Computed values

bare (100) face of MgO, surface Mg atom (bonded to 5 O, and to W of the adsorbate; level with the adsorbate-free surface's top heavy atom) beside intact adsorbed W(CO)6, coverage 0.71 per nm²
functional: r2SCAN on r2SCAN+rVV10 geometries
ground-state partial charge on Mg from Bader analysis: 1.67 e
final-state Bader charge of Mg, including the core-hole charge: 2.24 e